CdB<sub>2</sub>O<sub>4</sub> (Cccm) ([100] axis strained uniaxially by -0.8%) was studied in GGA-PBEsol, where its lowest optical phonon at the zone centre (negative if imaginary) equals 43.17 cm⁻¹, its mean electronic relative permittivity equals 3.532 and its long-wavelength refractive index (mean over directions) equals 1.879.

GaAl<sub>3</sub>P<sub>3</sub>Sb (Amm2) was studied in BEEF-vdW, where its calculated band gap equals 0.61 eV.

Within HSE06, Nb<sub>3</sub>W (Pm-3n) is found to have a density of states within about 0.4 eV of the Fermi level of 0.952 states/eV per atom.

Within r2SCAN+D3(BJ), skippenite (Bi<sub>2</sub>Se<sub>2</sub>Te) (R-3m) (+1.5% isotropic strain within the (0001) plane) is found to have a strain normal to the (0001) plane of -1.709 %.

YOsGe<sub>3</sub> (I4mm) was studied in OFR2, where its energy of formation equals -0.43 eV/atom.

Within SOGGA, NiZnAl (Imma) is found to have a density of states within about 0.2 eV of the Fermi level of 0.365 states/eV per atom.

Mo2RhNi (Pmmm) was studied in PET-OMat-S (machine-learned potential), where its bulk modulus equals 244 GPa.

TiNbGa2As2 (P4mm) was studied in BEEF-vdW, where its density of states within about 0.2 eV of the Fermi level equals 0.527 states/eV per atom.

In<sub>4</sub>AlP<sub>2</sub>As<sub>3</sub> (R3m) was studied in HISS, where its calculated band gap equals 1.40 eV.

Mo<sub>4</sub>C<sub>3</sub>Si (Pmm2) was studied in HSE06, where its energy of formation equals 0.06 eV/atom.

Within LAK, Ti<sub>2</sub>InSb<sub>3</sub> (P-4m2) is found to have an energy of formation of -0.15 eV/atom.

Within r²SCAN, Sc<sub>2</sub>BN<sub>3</sub> (C2/m) is found to have an energy of formation of -1.17 eV/atom.